Calculated properties

We ran PBEsol on Sb$_3$Al$_2$P$_3$As$_2$ (space group R3m) and found that its E$_{form}$ is 0.01 eV/atom.

When Mg$_7$In (space group P-6m2) is calculated with MACE-MPA-0 (machine-learned potential), the C44 is 16.37 GPa, the polycrystalline Poisson's ratio ν (Hill average) is 0.298, the polycrystalline P-wave velocity is 4.808 km s⁻¹, the S-wave velocity of the polycrystalline material is 2.578 km s⁻¹ and the Debye characteristic temperature from elastic data is 302.2 K.

We ran HSE06 on In$_2$AlGaP$_2$As$_2$ (space group P1) and found that its ρ$_{calc}$ is 4.616 g/cm³, its ⟨d$_{NN}$⟩ is 2.449 angstrom, its lattice parameter a is 8.165 angstrom, its unit-cell edge length b is 8.178 angstrom and its unit-cell parameter c is 8.181 angstrom.

When wurtzstannite copper zinc tin sulfide (-2.4% (010) biaxial strain) is calculated with PBEsol, the strain energy is 9.912 meV per atom and the average in-plane stress (tensile positive) is -3.294 GPa.